- SnMoSe4 [I-4]: PET-OMAD-S (machine-learned potential) volume 29.9 Å³/atom
- zincblende zinc telluride, -2.4% biaxial strain in the (001) plane: GGA-PBEsol density 5.871 g/cm³, mean distance to the nearest neighbour 2.609 Å, shortest distance from Te to its first shell of neighbours 2.609 Å, longest distance from Te to its first shell of neighbours 2.609 Å, strain normal to the (001) plane 2.760 %; vs expt.: unstrained ZnTe (F-43m): density = 5.72 g/cm³
- Cu2AgIr [I-4m2, no. 119]: MACE-MPA-0 (machine-learned potential) (remark: without LO-TO splitting) top optical phonon 200 cm-1
- AgCuSn2 [P-3m1]: GGA-PBEsol lowest optical phonon at the zone centre (negative if imaginary) 97.15 cm⁻¹, resistivity from phonons at 300 K (in the basal plane) 6.997 μΩ cm, resistivity from phonons at 300 K (along c) 11.16 μΩ cm, electron-phonon coupling constant λ 0.388, electrons' mean free path at 300 K 13.18 nm
- B2 TiOs [Pm-3m]: LDA (remark: doubtful) mean Fermi velocity 7.279 10⁵ m/s
- Cu2PtNi [I4/mmm, no. 139]: MACE-MPA-0 (machine-learned potential) bulk modulus 168 GPa
- SnPdMgLi [F-43m, no. 216]: PET-OMAD-S (machine-learned potential) bulk modulus 77 GPa
- c-boron nitride, -0.5% biaxial strain in the (111) plane: GGA-PBEsol hole mass (harmonic mean over directions) 0.519 m_e, shear modulus (Hill average) 396.4 GPa, Young's modulus (Hill average) 893.3 GPa, energy relative to the unstrained cell 1.013 meV/atom, mean in-plane stress, positive in tension -5.460 GPa; vs expt.: unstrained BN (cubic, F-43m): shear modulus = 409 GPa (isotropic average), Young's modulus = 850 GPa (ceramic, 298 K)